Simulation summary

Calculations on Zr4Pt4SnGeSi2 (space group Pm) (uniaxial strain ∥ [001]: +2.4%, transverse dimensions constant) with r²SCAN yield a theoretical electronic band gap of 1.2 eV.
Calculations on MnCu4Al5 (space group P4/mmm) ((100) in-plane biaxial strain of -0.75%) with GAM yield a magnetic moment of 0.2 μ_B/atom.
With PBEsol+DMFT, we obtain for Na2ScRuO6 (space group P4/mmm) (P4/mmm configuration, 33% heteroatomic pairs) a theoretical electronic band gap of 0.0 eV.
Calculations on LiLa2RuO6 (space group C2/m) ((001)-plane biaxial strain: -3.6%, cell clamped out of plane) with PBEsol yield a theoretical electronic band gap of 0.0 eV.